Calculated properties

ScIn₃B₃ (R3m), +4.5% biaxial strain parallel to (0001), zero out-of-plane strain / DFT-PBEsol / DOS within ~0.2 eV of EF 0.415 states/eV per atom / E(ε) − E(0) 33.17 meV per atom / direction-averaged in-plane stress σip (positive for tension) 5.379 GPa